Simulation summary

Zr6AlS2 (space group Pnnm)
functional: r²SCAN
Zr-4d N(EF) per eV per Zr atom: 0.72
Al-3p N(EF) per eV per Al atom: 0.16
S-3p N(EF) per eV per S atom: 0.043

Ra2EuTeO6 (space group Fm-3m)
functional: r²SCAN
Ra-6d N(EF) per eV per Ra atom: 0.003
Eu-5d N(EF) per eV per Eu atom: 0.001
Eu-4f N(EF) per eV per Eu atom: 1.00
Te-5s N(EF) per eV per Te atom: 0.001
Te-5p N(EF) per eV per Te atom: 0.002
O-2p N(EF) per eV per O atom: 0.004